Task: estimate the r²SCAN+rVV10//rev-vdW-DF2 result for CNH* → CN* + H* on Pt(111) (remark: not checked against measurements).
Answer: ΔE$_{rxn}$ (species adsorbed separately) 0.36 eV

Task: estimate the ωB97M-V/SMD//B3LYP-D4 result for Cd-Se bond breaking by HF(aq) in CdSe modeled as a Cd(OH)(H$_2$O)$_2$-SeH cluster (microsolvated by 3 extra waters, 1 mol/L etchant, metal binds the entering ligand first) (remark: this method missed its lab check; includes the metal's uptake of water; the metal may hold too few waters).
Answer: E$_{el}$(reactant complex) − E$_{el}$(separated reactants) -107.6 kJ mol⁻¹, electronic energy of the Cd–F bond-forming first transition state with respect to the separated reactants -100.0 kJ mol⁻¹, electronic energy of the uncleaved intermediate with a new non-water group attached to the metal, relative to the sum of the isolated reactant energies -113.4 kJ mol⁻¹, electronic energy of the second transition state relative to the separated reactants (Cd-O forms and Cd-Se breaks) -49.0 kJ/mol and product complex (PC) electronic energy relative to infinitely separated reactants -60.2 kJ mol⁻¹

Q: What does HSE06 ΔSCF give for an added N atom (bonded to 1 Si at 1.63 Å, 1 Hf at 2.05 Å and 1 Zr at 2.06 Å; 0.3 Å into the orthorhombic Hf0.5Zr0.5O2 from the interface) at an O vacancy with added N (charge -1; 0.3 Å into the orthorhombic Hf0.5Zr0.5O2 from the interface) in a stack of amorphous SiO$_2$ with an orthorhombic Hf$_{0.5}$Zr$_{0.5}$O$_2$(100) overlayer (remark: atoms' shifts narrowly missed their lab check; one small model of the interface; the alloy is an ordered stand-in)?
A: The core-level N 1s binding energy (from the valence band maximum of orthorhombic Hf0.5Zr0.5O2, calibrated to one measured line) is 392.45 eV.

Q: What does DFT (r2SCAN) give for the 12 O atoms (those within 4 Å of the defect) at interstitial H (charge -1; as H on metal; nearest metals Ga at 1.5 Å, Ga at 2.5 Å, Ga at 2.7 Å, In at 2.9 Å and In at 3.2 Å) in amorphous mixed oxide of indium, gallium and zinc in the atomic proportions 2:3:1 (remark: not checked against measurements; a learned potential made the glass; usually not the lowest form at this charge; without the cell's charged background, about 0.2 eV higher per unit of positive charge)?
A: The initial-state ⟨E$_B$(defect) − E$_B$(no defect)⟩ for the O 1s level of the same atoms is -0.13 eV.

Q: What does rev-vdW-DF2 give for SiCl$_3$N(CH$_3$)$_2$(ads) → SiCl$_2$N(CH$_3$)$_2$(ads) + Cl(ads) on Si-terminated Mo$_5$Si$_3$(110) (remark: the saddle is mainly another motion than the bond's breaking)?
A: The breaking Si-Cl bond distance at the TS is 2.15 angstrom, the magnitude of the TS imaginary frequency with the slab atoms held fixed is 96 cm-1, the net atomic Bader charges summed over the adsorbate in the transition state is -0.13 e and the zero-point energy correction to the forward activation energy is -0.01 eV.

Q: What does r²SCAN molecular dynamics give for the recoil ejection of Hf from the surface of bare m-HfO$_2$($\bar{1}$11) surface (kick 50° from the outward normal at a random open azimuth to the Hf atom with 6 Hf-O bonds to the surface, 0.91 Å below the highest atom, 1.31 nm² cell at 0 K, single trajectory after a 37.87 eV recoil)?
A: The increase in potential energy at t = 113.16 fs is 19.64 eV, the increase in potential energy at t = 141.49 fs is 20.12 eV, the increase in potential energy at t = 176.2 fs is 20.83 eV and the increase in potential energy at t = 205.92 fs is 21.37 eV.

Task: estimate the r²SCAN+rVV10 result for the reaction N-AlMeCl* + NH2 → N-AlMe(NH2)* + Cl (ligand's substitution by a radical; following N-H* + AlMe2Cl → N-AlMeCl* + CH4; the grafted Al is bonded to one N and one NH2 of the surface) on AlN(10$\bar{1}$0) terminated by Al–NH$_2$ and N–H groups (one per surface Al and N, respectively) (0.93 nm² surface cell) (remark: no other adsorption site was searched).
Answer: ZPE correction to E$_{ads}$ (before reaction) 0.03 eV

Q: What does rev-vdW-DF2//r²SCAN+rVV10 give for the etch step (*N)3Si(NH2) + HF(g) → (*N)3SiF + NH3(g) (HF replacing NH2, with a neighbouring group of the surface as the proton's relay) on amorphous Si3N4 with 4.3 NH2 and 4.3 NH per nm² (at the Si that starts bonded to N at 1.73, N at 1.73, N at 1.79 and N at 1.79 Å, whose 1.73 Å bond breaks, 1.16 nm² cell) (remark: not checked against measurements; its edge-sharing tetrahedra may be unusually reactive; one patch of a glass that a learned potential made; one site of one small amorphous model; the surface is metastable, as it has a lower form)?
A: The ΣE(isolated products) − ΣE(isolated reactants) is -0.99 eV, the E(adsorbed products) − E(separated reactants) is -1.28 eV and the desorption energy E$_{des}$ of the volatile product is 0.30 eV.

Q: What does LAK on r²SCAN geometries give for a Ga atom (bonded to 4 O at 1.80 to 1.85 Å) in amorphous mixed oxide of indium, gallium and zinc in the atomic proportions 1:2:1 (quenched structure 6, no defects) (remark: such values missed their lab check; a learned potential made the glass)?
A: The ⁷¹Ga quadrupole coupling C_Q (eQV_zz/h) is -8.7 MHz.

Q: What does rev-vdW-DF2 on r²SCAN+rVV10 geometries give for the reaction Si-Si + HCl → Si-Cl + H-Si of one molecule with one Si-Si bond in a-Si:H with 10 at.% H (H$_{12}$Si$_{108}$ model) (representative site, bond length 2.41 Å, first shell of attacked Si: 4 Si, first shell of leaving Si: 4 Si at 90°, 107°, 118° to the bond) (remark: barely checked against measurements; a learned potential made the glass; other bonds change too; probably about 0.2 eV too low, to judge by coupled cluster on molecules; the highest of 2 saddles)?
A: The E$_{act}$ with respect to the molecule's most favorable state next to the bond is 0.12 eV.

Task: estimate the rev-vdW-DF2//r²SCAN+rVV10 result for the etch step (*O)SiF3 + ClF3(g) → *OClF2 + SiF4(g) (ClF3 breaking the last Si-O back bond; once the site has reacted with 2 HF) on α-cristobalite SiO2(101) with 4.9 single silanols per nm² (1.63 nm² cell) (remark: r2SCAN+rVV10 missed its lab check on barriers; a higher saddle may lie on the way; a lower path may exist; the saddle covers only a later part of the step; the saddle covers only part of the step).
Answer: E$_a$,rev (from adsorbed products) 0.67 eV

Q: What does optB88-vdW//rev-vdW-DF2 give for the reaction MoHCp(CO)3* → MoHCp(CO)2* + CO* on Mo(110) precovered with 9.1 NH per nm² (1.75 nm² surface supercell) (remark: the same calculation in rev-vdW-DF2 missed its lab check on clean surfaces' barriers; the layer has a lower arrangement that the search missed)?
A: The E$_{TS}$ − E(gas-phase reactant) is -3.71 eV and the E$_{TS}$(covered) − E$_{TS}$(clean), both relative to the gas phase is 1.50 eV.

Task: estimate the r²SCAN ΔSCF result for S on C's site next to a vacancy of C in C [Fd-3m] (charge 0, atom: S with 6 C at 1.95 Å, part of the defect) (remark: such values missed their lab check, which had only other elements; one k-point can split like atoms by about 0.3 eV).
Answer: ΔE$_B$(S 2p) relative to S_C (q = +2) -3.60 eV, S 2p BE shift due to initial-state effects, relative to the S-on-C defect at q = +2 -3.25 eV and final-state screening term in ΔE$_B$(S 2p) relative to S_C(q = +2) -0.35 eV

Task: estimate the LAK on r²SCAN geometries result for an O atom (bonded to 1 In, 2 Ga and 1 Zn; 3.36 Å from the defect) at an O vacancy (charge +2; the missing O was bonded to 4 Zn; nearest metals Zn at 2.2 Å, Zn at 2.5 Å, Zn at 2.6 Å, Ga at 3.3 Å and Ga at 3.6 Å) in amorphous In-Ga-Zn oxide (In:Ga:Zn = 1:1:2) (remark: such values missed their lab check; a learned potential made the glass).
Answer: C_Q(¹⁷O) 2.03 MHz

Task: estimate the RPBE on rescaled r²SCAN geometries result for F$_\text{i}$ migration in gold [Fm$\bar{3}$m] (remark: not checked against measurements).
Answer: activation barrier for 3D migration neglecting zero-point vibrational energy 0.35 eV and migration energy E$_m$ for three-dimensional diffusion including r2SCAN ZPE 0.34 eV

Task: estimate the ωB97M-V/C-PCM//B3LYP-D4 result for the aqueous cleavage of the Si-O bond of Si(OCH3)2(CH2OC(O)(CH2CH2CH3))-OCH3 by acid hydrolysis with H3O⁺ (with 3 extra explicit water molecules and 1 M etchant, via an associative route) (remark: this method missed its lab check; probably too high, as the hydronium must stay beside the bond).
Answer: relative free energy of the product complex (PC) at 25 °C, with the sum of the isolated reactants set to zero 25.5 kJ mol⁻¹

Q: What does transition-state theory on PBEsol with r²SCAN+rVV10's prefactor give for a single Au adatom on monolayer WSe2 under 3% of biaxial tension (remark: the same calculation in r2SCAN+rVV10 missed its lab check on barriers)?
A: The jump rate per path along the easiest diffusion direction at 25 °C is 7.5e+09 s⁻¹ and the jump rate per path along the easiest diffusion direction at 100 °C is 1.7e+10 s⁻¹.

Q: What does rev-vdW-DF2 give for AlF$_3$ adsorbed on the (100) facet of NiAl with Al as the terminating layer (remark: this method missed its lab check on binding energies)?
A: The harmonic Gibbs free energy of adsorption at 10 Pa and 200 °C is -1.46 eV, the harmonic Gibbs free energy of adsorption at 10 Pa and 300 °C is -1.21 eV and the harmonic Gibbs free energy of adsorption at 10 Pa and 400 °C is -0.96 eV.

Q: What does rev-vdW-DF2 give for the band of the bend of OH bonded to Mo and Zn (mixed with the Mo-O stretch of OH bonded to Mo and Zn; the lower in wavenumber of 2 such; one mode per cell) at the reacting site after the step O-H* + MoO2Cl2 → O-MoO2Cl* + HCl on hydroxylated wurtzite ZnO(0001), with 5.6 bridging OH per nm² (1.1 nm² cell) (remark: such values missed their lab check in r2SCAN+rVV10; the slab has an unscreened polarization field; the product may have lower forms)?
A: The harmonic frequency ω is 504 cm-1.

Task: estimate the r²SCAN with semicore states result for an O atom (bonded to 3 Ga at 1.83 to 2.02 Å) in In-Ga-O in the amorphous phase (In:Ga at. ratio 1:5) (quenched structure 6, no defects) (remark: such values missed their lab check; a learned potential made the glass).
Answer: C_Q(¹⁷O) 4.15 MHz

Q: What does PBE0-D3(BJ)//ωB97X-D3(BJ) give for the gas-phase dissociative electron attachment e⁻ + Zr(OMe)4(OMe2) → Zr(OMe)4⁻ + Me2O (remark: not checked against measurements)?
A: The thermochemical threshold at 0 K is 0.86 eV.

Q: What does DD-r²SCAN give for the Mg$_\text{Si}$-C$_\text{i}$ complex in 4H-silicon carbide (Si(k) site, total magnetization 1 μ_B (q = -1) and 0 μ_B (q = -2)) (remark: such values missed their lab check)?
A: The E$_{rel}$ (q = -1, from the q = -2 geometry) is 0.52 eV, the Huang–Rhys factor on the q = -1 potential energy surface, starting from the q = -2 structure is 6.9, the effective harmonic phonon energy of the q = -1 potential energy curve in the -1/-2 configuration coordinate diagram is 70 meV, the E$_{rel}$ (q = -2, from the q = -1 geometry) is 0.52 eV, the Huang–Rhys factor on the q = -2 potential energy surface, starting from the q = -1 structure is 6.8 and the effective harmonic phonon energy of the q = -2 potential energy curve in the -1/-2 configuration coordinate diagram is 72 meV.

Q: What does LAK on r²SCAN geometries give for an O atom (bonded to 2 In and 1 Ga at 1.83 to 2.16 Å) in amorphous mixed oxide of indium, gallium and zinc in the atomic proportions 2:1:3 (quenched structure 5, no defects) (remark: such values missed their lab check; a learned potential made the glass)?
A: The C_Q(¹⁷O) is 3.52 MHz.

Task: estimate the HISS result for an unsaturated bond on a Si atom bonded to three other Si atoms, close to the interface of HfO$_2$ on Si(001) (0.7 Å into the Si from interface 2, the lower (001) face of Si against HfO2, total charge 0, reaction: Si-F + H2O → Si-OH + HF) (remark: one path at one site in one model; an end point may not be fully relaxed; the path dips below its start; not checked against measurements).
Answer: E(initial) w.r.t. isolated passivated site (q = 0) + gas-phase H$_2$O -0.60 eV